| crystal | system | method | remark | bond dissociation energy at 0 K [eV] |
|---|---|---|---|---|
| gas-phase dissociation Hf(OMe)4(PH3) → Hf(OMe)4 + PH3 | - | PBE0-D3(BJ)//ωB97X-D3(BJ) | not checked against measurements | 0.11 |
| the gas-phase dissociation C6H5I → Ph + I | parent molecule: iodobenzene | r²SCAN-D4//ωB97X-D3(BJ) | not checked against measurements | 2.71 |